First-principles data

Formula  Case  Functional  Remark  Result
Cl/Ge(111)  reaction GeH2(g) + Cl* → GeH2Cl* (insertion in a surface bond) at a surface Ge atom, 1.25 nm² slab cell  HSE06-D3(BJ)//r2SCAN+rVV10  not checked against measurements; other bonds change too  adsorption energy before reaction (negative if bound) -0.97 eV; reaction energy (from the separated reactants to the product) -2.39 eV
Si(111) with one H on each top Si atom  etch step (*Si)2Si(OH)2 + HF(g) → (*Si)SiF(OH)2 + *SiH (HF breaking the Si-Si back bond; once the site has reacted with 1 H2O), lateral cell area of 1.15 nm²  ωB97M-V//r2SCAN+rVV10  not checked against measurements  adsorption energy before reaction (negative if bound) -0.47 eV; reaction energy (from the separated reactants to the product) -1.25 eV
otherwise H-covered 4H-SiC(0001) with bilayer steps  reaction AlCl3(g) → AlCl2* + Cl* (dissociative adsorption; AlCl2 goes to the C atom and Cl to the Si atom) at an atom of a step's edge and the lower terrace's nearest (bare C and bare Si), 2.62 nm² cell  RPBE//r2SCAN+rVV10  not checked against measurements  adsorption energy before reaction (negative if bound) -2.30 eV
H/AlN(0001)  reaction AlCl3(g) + H* → AlCl2* + HCl(g) (exchange with a surface group; the molecule's Cl atom bonds to the surface group's H atom, and the rest of the molecule stays on the surface) at a surface Al atom, H-covered to 0.75 monolayer, 1.00 nm² periodic surface cell  r2SCAN+rVV10  not checked against measurements  adsorption energy before reaction (negative if bound) -3.11 eV; reaction energy (from the separated reactants to the separated products) -0.39 eV; reaction energy (from the separated reactants to the adsorbed products, before desorption) -0.73 eV; desorption energy of the gaseous product 0.34 eV
hydroxylated α-cristobalite SiO$_{2}$(101) with 4.9 single silanols per nm²  reaction O-H* + NiCp2 → O-Ni(C5H5)* + CpH (first ligand exchange), 1.63 nm² slab cell  r2SCAN+rVV10  not checked against measurements  adsorption energy before reaction (negative if bound) -0.67 eV; reaction energy (from the separated reactants to the separated products) 0.62 eV; reaction energy (from the separated reactants to the separated products, at the best site found) 0.43 eV; reaction energy (from the separated reactants to the adsorbed products, before desorption) -0.21 eV; desorption energy of the gaseous product 0.83 eV
H/InN(0001)  reaction GaCH3(g) + H* → GaH(CH3)* (insertion in a surface bond) at a surface In atom, H-covered to 0.75 monolayer, 1.30 nm² periodic surface cell  HSE06-D3(BJ)//r2SCAN+rVV10  not checked against measurements  adsorption energy before reaction (negative if bound) -2.56 eV; reaction energy (from the separated reactants to the product) -2.03 eV
clean Nb(110) slab  etch step SF6(g) → 5 F (each on 3 Nb) + SF (on 3 Nb) (SF6 breaking its S-F bond), lateral cell area of 1.23 nm²  r2SCAN+rVV10  not checked against measurements  adsorption energy before reaction (negative if bound) -0.23 eV; reaction energy (from the separated reactants to the product) -16.06 eV
hydroxylated beta-Ga$_{2}$O$_{3}$ (010) surface with 5.8 terminal and 5.8 bridging OH groups per square nanometre  reaction O-H* + SnCl4 → O-SnCl3* + HCl (first ligand exchange), 1.37 nm² slab cell  r2SCAN+rVV10  not checked against measurements  adsorption energy before reaction (negative if bound) -1.90 eV; reaction energy (from the separated reactants to the separated products) -0.46 eV; reaction energy (from the separated reactants to the separated products, at the best site found) -1.30 eV; reaction energy (from the separated reactants to the adsorbed products, before desorption) -0.68 eV; desorption energy of the gaseous product 0.22 eV
hydroxyl-terminated hexagonal La$_{2}$O$_{3}$(0001) with a surface OH density of 10.0 nm⁻²  reaction O-H* + SiMe3(NMe2) → O-SiMe3* + HNMe2 (first ligand exchange), 1.20 nm² slab cell  RPBE//r2SCAN+rVV10  not checked against measurements  adsorption energy before reaction (negative if bound) 0.26 eV; reaction energy (from the separated reactants to the separated products) -0.52 eV; reaction energy (from the separated reactants to the adsorbed products, before desorption) -0.52 eV; desorption energy of the gaseous product -0.01 eV
a-Si$_{3}$N$_{4}$ surface at coverages of 4.3 nm⁻² for NH$_{2}$ and 4.3 nm⁻² for NH  etch step (*N)2(*NH)SiF + H2O(g) → (*N)(*NH)SiF(OH) + *NH (H2O breaking the Si-N back bond (to *N)), site: Si, initial bonds: F 1.61 Å, N 1.70 Å, N 1.78 Å, N 1.82 Å, bond broken: 1.82 Å, cell area: 1.16 nm²  HSE06-D3(BJ)//r2SCAN+rVV10  not checked against measurements; one patch of a glass that a learned potential made; one site of one small amorphous model; the surface is metastable, as it has a lower form  adsorption energy before reaction (negative if bound) -0.70 eV
amorphous Al$_{2}$O$_{3}$ with an areal OH density of 7.2 groups/nm²  reaction O-H* + HfCl4 → O-HfCl3* + HCl (first ligand exchange), 1.11 nm² slab cell  rev-vdW-DF2//r2SCAN+rVV10  not checked against measurements; one patch of a glass that a learned potential made; other bonds change too  adsorption energy before reaction (negative if bound) -2.13 eV; reaction energy (from the separated reactants to the separated products) -1.12 eV; reaction energy (from the separated reactants to the adsorbed products, before desorption) -1.34 eV; desorption energy of the gaseous product 0.22 eV
clean Ga-adatom GaN(000$\bar{1}$)-(2×2) surface  reaction N2H4(g) → N2H3* + H* (dissociative adsorption; N2H3 goes to the Ga adatom and H to the N rest atom) at an adatom and the nearest rest atom (bare Ga and bare N), 1.05 nm² slab cell  r2SCAN+rVV10  not checked against measurements  adsorption energy before reaction (negative if bound) -1.88 eV; reaction energy (from the separated reactants to the product) -2.87 eV
H-covered Si(001)-2×1  reaction SiH4(g) + H* → SiH3* + H2(g) (exchange with a surface group; the two bonds swap partners) at a surface Ge atom next to Ge, 2.36 nm² cell  rev-vdW-DF2//r2SCAN+rVV10  not checked against measurements  adsorption energy before reaction (negative if bound) -0.19 eV; reaction energy (from the separated reactants to the separated products) -0.33 eV; reaction energy (from the separated reactants to the adsorbed products, before desorption) -0.36 eV; desorption energy of the gaseous product 0.03 eV
aminated monoclinic HfO2(001), with 3.8 bridging NH2 and 3.8 bridging OH per nm²  etch step *Hf + *OH + HF(g) → *Hf-F + H2O(g) (HF turning OH into H2O), 1.06 nm² cell  ωB97M-V//r2SCAN+rVV10  not checked against measurements; the surface is metastable, as it has a lower form  adsorption energy before reaction (negative if bound) -0.38 eV
clean GaAs(001)-β2(2×4)  reaction Al(CH3)3(g) → Al(CH3)2* + CH3* (dissociative adsorption; Al(CH3)2 goes to the As atom and CH3 to the Ga atom) at a threefold atom at the trench's edge and the dimer atom that it bears (bare Ga and bare As), 2.55 nm² slab cell  ωB97M-V//r2SCAN+rVV10  not checked against measurements  adsorption energy before reaction (negative if bound) -1.21 eV; reaction energy (from the separated reactants to the product) -1.29 eV
amorphous InGaZnO$_{4}$ with an areal OH density of 6.9 groups/nm²  reaction O-H* + AlMe3 → O-AlMe2* + CH4 (first ligand exchange), 1.16 nm² slab cell  ωB97M-V//r2SCAN+rVV10  not checked against measurements; one patch of a glass that a learned potential made  adsorption energy before reaction (negative if bound) -1.79 eV; reaction energy (from the separated reactants to the separated products) -3.05 eV; reaction energy (from the separated reactants to the separated products, at the best site found) -3.13 eV; reaction energy (from the separated reactants to the adsorbed products, before desorption) -3.35 eV; desorption energy of the gaseous product 0.30 eV